First-principles data

- Si (Fd-3m) substitutionally doped with 1.5×10²¹ cm⁻³ Sn (3.12 at.%), periodically doped with neutral impurities, r2SCAN cell parameters from before doping, excluding SOC: HSE06 on r2SCAN geometries (remark: not checked against measurements) CB velocity ratio (doped/undoped, corrected for zone folding, at the EF expected for 1 e⁻ per dopant) 1.01, spectral weight of the unfolded conduction band at the level corresponding to one electron per dopant 98 %, projection of the conduction band onto Sn atoms at the Fermi energy for one electron per dopant atom 4.6 %, replaced-atom character of the undoped conduction band at the energy corresponding to a filling of one electron per dopant 3.1 %